Computed values

- gas-phase protolysis Co(EtCp)2 + CH3OH → Co(CH3O)(EtCp) + EtCpH, EtCpH: 1-ethylcyclopentadiene: ωB97M-V//ωB97X-D3(BJ) (remark: this method missed its lab check on activation energies; the saddle lies below the separated products) ΔH‡(298 K) from separated reactants on the quartet surface 64.2 kJ mol⁻¹
- gas-phase reaction Ti(CH₃O)₃F + CH₃OH → Ti(CH₃O)₄ + HF: PBE0-D3(BJ)//ωB97X-D3(BJ) (remark: the same calculation in ωB97M-V missed its lab check on activation energies; the saddle lies below the separated products) activation enthalpy at 298 K relative to the separated reactants on the singlet surface 15.5 kJ mol⁻¹
- gas-phase oxidative addition WCp2 + HBr → WHCp2Br: r²SCAN-D4//ωB97X-D3(BJ) (remark: the same calculation in ωB97M-V missed its lab check on activation energies; strong spin-orbit coupling is left out) activation enthalpy at 298 K relative to the separated reactants on the singlet surface 20.4 kJ mol⁻¹
- the gas-phase abstraction CrO2Cl2 + SiH3 → CrO2Cl + SiH3Cl: PBE0-D3(BJ)//ωB97X-D3(BJ) (remark: the same calculation in ωB97M-V missed its lab check on activation energies) activation enthalpy at 298 K relative to the separated reactants on the doublet surface -26.2 kJ mol⁻¹